DFT results

According to r2SCAN, Si6O5(PO4)5 in P1 has a bulk modulus of 83 GPa.
At the LDA level, Mg2RhGe in P63/mmc shows a shear modulus of 58 GPa and a Young's modulus of 147 GPa.
At the r2SCAN level, the (201) surface of NaSc2HfTaN5 in Cm shows a surface energy of 1.41 J/m2.
According to r2SCAN, a dilute Cu dopant in MoOsC in P6_3mc has a heat of solution of Cu of 1.93 eV, a heat of solution of Cu at saturation of 1.93 eV, a change of volume by one atom of Cu of -1.9 Å³ and an excess of the heat at saturation over that from the element of 0.00 eV.